DFT results

diamond cubic Si [Fd-3m, cubic], Sn_{Si}–Fe_{i}, charge +1, spin 3/2, about C2v symmetry, nucleus: Si with 4 Si at 2.35 to 2.36 Å, 4.55 Å from the atom with the most spin, mean of 2 alike
functional: HSE06 hybrid DFT
spin density integrated over the atom's Voronoi cell: 0.005 electrons
s contribution to the site's PAW-sphere spin magnetisation: 0.001 electrons
p-orbital spin population in the atom's PAW sphere: 0.003 electrons

rutile O2Sn, Va_{O} center, charge +1, spin 1/2, about C2v symmetry, nucleus: Sn with 6 O at 2.05 to 2.09 Å, 4.82 Å from the atom with the most spin, mean of 4 alike
functional: HSE06 hybrid DFT
spin density integrated over the atom's Voronoi cell: 0.002 electrons
s contribution to the site's PAW-sphere spin magnetisation: 0.003 electrons